AlPb₂NbO₆ (aluminum lead niobium oxide) (Pmm2) by SevenNet-0+D3(BJ) (machine-learned potential) => lowest optical phonon at the zone centre (negative if imaginary) 38.40 cm⁻¹
SnGe₇ (tin germanide) (Cm), +4.5% shear deformation between [010] and [100] by PBE => mean distance to the nearest neighbour 2.511 Å, shortest distance from Ge to its first shell of neighbours 2.473 Å, longest distance from Ge to its first shell of neighbours 2.668 Å
GeTa2C2Sn (P3m1), +1% biaxial strain in the (0001) plane, other dimensions held by LDA => calculated band gap 0.0 eV
WMo₃Se₂Te₆ (Cm), under uniaxial strain of -1.5% in the [010] direction by vdW-DF-cx (remark: doubtful) => mean electron effective mass 0.54 m_e
zinc-blende ZnSe (F4̄3m) by Stillinger-Weber (force field) => shear modulus (Hill average) 26.92 GPa, Young's modulus (Hill average) 70.61 GPa, elastic constant C11 92.64 GPa, elastic constant C12 47.45 GPa, elastic constant C44 30.25 GPa; vs observed: shear modulus 29 GPa (polycrystal, 298 K), Young's modulus 70.3 GPa (polycrystal, CVD material), C11 85.9 GPa (298 K), C12 48.8 GPa (cubic, 293 K), C44 39.2 GPa (zinc blende)
CdBe₄Se₅ (cadmium beryllium selenide) (I4̄m2) by mBJ => mean electron effective mass 0.37 m_e
dyscrasite (Ag₃Sb) (Pmm2), under uniaxial strain of -0.8% in the [100] direction by PBEsol => density of states within about 0.2 eV of the Fermi level 0.275 states/eV per atom, mean Fermi velocity 9.318 10⁵ m/s, energy relative to the unstrained cell 0.284 meV/atom, uniaxial stress, positive in tension -0.624 GPa
SiPb (I4̄m2) by PBE+SOC (remark: doubtful: it includes the strain energy of another functional's geometry) => formation energy 0.6 eV/atom
TaSTe (P6̄m2) by PBE+D3(BJ) => volume 21 Å³/atom
cuprite Cu₂O, under uniaxial strain of +2% in the [111] direction by PBEsol => lattice constant a 4.233 Å, density 6.269 g/cm³, mean distance to the nearest neighbour 1.833 Å, shortest distance from O to its first shell of neighbours 1.833 Å, longest distance from O to its first shell of neighbours 1.835 Å, mean transverse strain -0.980 %; vs observed: unstrained Cu2O (cubic, Pn-3m): density 6 g/cm³; unstrained Cu2O (cuprite, Pn-3m): a = 4.27 Å
NaGa3Al (P6/mmm) by PET-MAD-S 1.6 (machine-learned potential) => shear modulus (Hill average) 11.39 GPa, Young's modulus (Hill average) 31.55 GPa, elastic constant C11 61.31 GPa, elastic constant C12 27.17 GPa, elastic constant C13 43.11 GPa, elastic constant C33 76.55 GPa
GaAlNP (P3m1), at a pressure of 3 GPa by PBEsol (remark: without LO-TO splitting) => highest zone-center phonon frequency 699 cm-1
CdMnSe₂ (cadmium manganese selenide) (Cm), +1.6% (010) biaxial strain by PBEsol => hole mass (harmonic mean over directions) 0.957 m_e, largest spin moment on one atom 4.158 μB, energy relative to the unstrained cell 2.636 meV/atom, mean in-plane stress, positive in tension 1.067 GPa
AuCuO (Cmme), at 3 GPa by LDA (remark: doubtful) => lattice constant a 5.981 Å, lattice constant b 6.937 Å, lattice constant c 4.045 Å, longest distance from O to its first shell of neighbours 2.012 Å, change in volume -2.414 %
CuAu-type InGaAs₂ by PBEsol => volume 25 Å³/atom
Nd₂AlGaO₆ (neodymium aluminum gallium oxide) (R3̄), +1.5% (0001) biaxial strain by PBEsol => volume 11 Å³/atom
BaTe2 (I4/mcm), -1% biaxial strain in the (001) plane by PBEsol (remark: doubtful: the gap is so narrow that the bands may be inverted) => hole mass (harmonic mean over directions) 0.350 m_e
Ni4GeSi3 (P21), -4.5% biaxial strain in the (001) plane, other dimensions held by GFN1-xTB (tight binding) (remark: doubtful: it relaxed to a cell whose proportions differ from the given one's by over 8%) => energy relative to the unstrained cell 39.93 meV/atom, mean in-plane stress, positive in tension -11.33 GPa
SnHgTeSe, 2D form, in-plane uniaxial ε = +0.75%, ⊥ shortest lattice translation by LDA (remark: doubtful) => work function 5.0 eV
SnSi₃C₄ (P4̄3m), under uniaxial strain of +0.5% in the [111] direction by PET-MAD-S 1.6 (machine-learned potential) => energy relative to the unstrained cell 0.394 meV/atom, uniaxial stress, positive in tension 2.200 GPa
RhNi₂Al₃ intermetallic (P3̄m1) by PBE => density of states within about 0.2 eV of the Fermi level 0.564 states/eV per atom, shear modulus (Hill average) 50.27 GPa, Young's modulus (Hill average) 137.2 GPa, elastic constant C11 284.8 GPa, elastic constant C12 124.9 GPa, elastic constant C13 96.51 GPa
NiPS3 (C2/m), +0.75% biaxial strain in the (001) plane by rVV10 => lowest optical phonon at the zone centre (negative if imaginary) 105.0 cm⁻¹
CuSiO₃ (Ibam) by PBE => net magnetic moment 0.2 μB/atom
Zr₃CN₂ (C2/m), C2/m chemical order, 56% hetero-pairs by PBEsol => density of states within about 0.4 eV of the Fermi level 0.273 states/eV per atom, energy relative to the C2/m order with 50% unlike pairs -0.417 meV/atom
HfTiN (Cmmm), -1% uniaxial strain along [100] by r2SCAN => lattice constant a 6.951 Å, lattice constant b 7.515 Å, lattice constant c 3.147 Å, density 9.712 g/cm³, mean distance to the nearest neighbour 2.125 Å, shortest distance from N to its first shell of neighbours 2.092 Å
Mg₂PbSn₂S₅ (magnesium lead tin sulfide) (I4/mmm) by PBE => formation energy -0.8 eV/atom
Bi₂InGaO₆ (bismuth indium gallium oxide) (R3) by MACE-MPA-0 (machine-learned potential) => shear modulus (Hill average) 41.85 GPa, Young's modulus (Hill average) 113.4 GPa, elastic constant C11 217.5 GPa, elastic constant C12 123.8 GPa, elastic constant C13 95.56 GPa, elastic constant C33 147.1 GPa
WZrS₄ (tungsten zirconium sulfide) (P6̄m2) by PBE+D3(BJ) => elastic constant C44 9.27 GPa
Ti5HfCN5 (Cm), -0.5% uniaxial strain along [100] by GFN1-xTB (tight binding) => energy relative to the unstrained cell 0.177 meV/atom, uniaxial stress, positive in tension -1.509 GPa
Mg2Hf3O8 (P63mc) by SevenNet-l3i5 (machine-learned potential) => shear modulus (Hill average) 58.05 GPa, Young's modulus (Hill average) 150.9 GPa, elastic constant C11 294.6 GPa, elastic constant C12 112.6 GPa, elastic constant C13 71.58 GPa, elastic constant C33 134.2 GPa
Mg₄SnSe₄Te (R3m) by PET-OMat-S (machine-learned potential) (remark: without LO-TO splitting) => highest zone-center phonon frequency 297 cm-1
BiSn (Fm-3m), +1% uniaxial strain along [110] by PET-OMAD-S (machine-learned potential) => energy relative to the unstrained cell 0.349 meV/atom, uniaxial stress, positive in tension 0.368 GPa